Calculated properties

formula  space group  functional  formation energy per atom [eV atom⁻¹]
cubic Tl4MnPu3O12  Im-3m, cubic  r2SCAN+U  -2.02
orthorhombic CaMg4Cu  Pmma, orthorhombic  r2SCAN  -0.09
hexagonal HfCrSi  P-62m, hexagonal  r2SCAN  -0.59
monoclinic C14H14MnN10  P21/c, monoclinic  r2SCAN+rVV10  0.06
La2GaP  Cmcm  r2SCAN+rVV10  -1.24
hexagonal V6Zn2C  P-62m, hexagonal  r2SCAN  -0.17
monoclinic Ca2Y3S6  C2/m, monoclinic  r2SCAN  -2.41
monoclinic RbCoRhS3  P21/m, monoclinic  r2SCAN  -0.78
BaY2Ga6  P6/mmm  r2SCAN  -0.63
hexagonal ScZrPt4Ga2  P-6m2, hexagonal  r2SCAN  -1.10
orthorhombic Pt4Zn4Ga3  Immm, orthorhombic  r2SCAN  -0.47
tetragonal YCoCuGe2  I-4m2, tetragonal  r2SCAN  -0.53
rhombohedral KLi6UO6  R-3m, rhombohedral  r2SCAN+U  -2.50
cubic Rh2ZrGa  Fm-3m, cubic  r2SCAN  -0.91
monoclinic Y6SiTe3S2  C2/m, monoclinic  r2SCAN+rVV10  -1.77
triclinic Rb2HgAcF8  P-1, triclinic  r2SCAN  -2.92
tetragonal BaAgP  I41md, tetragonal  r2SCAN+rVV10  -0.86
triclinic MgCPH6Cl3  P1, triclinic  r2SCAN+rVV10  -0.80
rhombohedral Y8RhGe3Te4  R-3m, rhombohedral  r2SCAN+rVV10  -1.33
rhombohedral Ca3Pd2Pt7  R-3m, rhombohedral  r2SCAN  -0.82
monoclinic TlCdAsTe3  P21/m, monoclinic  r2SCAN+rVV10  -0.24
monoclinic Na3Ba2UO6  C2/m, monoclinic  r2SCAN+U  -2.70
tetragonal Ta2ReBe2  P4/mbm, tetragonal  r2SCAN  -0.45
rhombohedral ScMg4  R-3m, rhombohedral  r2SCAN  0.03
Sr2Ni4SnGe3  P-4m2  r2SCAN  -0.45
monoclinic CuAuTe2  C2/m, monoclinic  r2SCAN+rVV10  -0.03
orthorhombic La3InS6  Cmc21, orthorhombic  r2SCAN+rVV10  -2.09
Y2CuAl  P4/mmm  r2SCAN  -0.33
rhombohedral Mg2AgAu4Al  R-3m, rhombohedral  r2SCAN  -0.45
Pd3PtAu2  Cmmm  r2SCAN  -0.04
tetragonal Hf2AgZn2  P4/mbm, tetragonal  r2SCAN  -0.17
Y2CoGa8  P4/mmm  r2SCAN  -0.48